First-principles data

When F on O's site in Ag2VO2(AsO4) (P-1) (site 2i at 0.17 1.0 0.26) is calculated with r²SCAN with HSE06 band edges, the zero-phonon energy for hole capture at a centre of charge -1 is 1.51 eV, the E_rel (h⁺ capture at q = -1) is 0.68 eV, the average phonon energy ⟨ħω⟩ for hole trapping at a defect of charge -1 is 26 meV, the classical hole capture barrier (q = -1) is 0.25 eV, the luminescence band maximum for radiative capture of a hole by the defect with charge -1 is 0.83 eV and the 300 K emission peak width (FWHM) for capture of a VBM hole by the -1 charge state is 0.46 eV.
We ran r²SCAN with HSE06 band edges on interstitial F (Fᵢ) in InF₃ (indium(III) fluoride) (R3̄c) and found that its zero-phonon line (ZPL) for electron capture at q = 0 is 3.80 eV, its structural relaxation energy after a defect of charge 0 captures an electron is 2.60 eV, its average phonon energy for electron capture in charge state 0 is 47 meV, its S (Huang–Rhys, lower bound) for e⁻ capture at q = 0 is 55.8, its classical energy barrier to non-radiative electron capture by the defect in charge state 0 is 0.14 eV and its Eem (radiative e⁻ capture, initial charge 0) is 1.20 eV.